First-principles data

Mg₂Pt₅ZnB₂ (space group P4/mbm, #127) was studied in r2SCAN, where its electronic DOS at the Fermi energy equals 0.31 per eV per atom.
Within r2SCAN with spin–orbit coupling, Ba2TiSe4 (space group P21/m) is found to have a spin splitting ΔEVB of 0.00 meV, a valence-band spin-splitting constant of 0.00 eV Å, a conduction-band spin splitting Δc of 0.00 meV and a spin-splitting parameter α of the conduction band of 0.00 eV Å.